Calculated properties

HISS run on bixbyite In2O3 (Ia-3), substitutional nickel on the indium site, In site surrounded by 6 O atoms averaging 2.18 Å away, m_tot(q = 0) = 1 μB, m_tot(q = -1) = 2 μB (remark: such barriers missed their lab check, and real ones can be far lower) finished: classical electron-capture energy barrier from the crossing of the configuration-coordinate curves, initial charge 0 = 0.07 eV, non-radiative electron-capture barrier by Marcus theory, starting from charge state 0 = 0.13 eV